Calculated properties

Formula & Space group & Functional & Interband ε$_2$ at 3 eV & Interband ε$_2$ at 5 eV \\
\hline
AgAu$_4$Zn$_2$ & I4/mmm, tetragonal & r2SCAN & 7.4 & 4.2 \\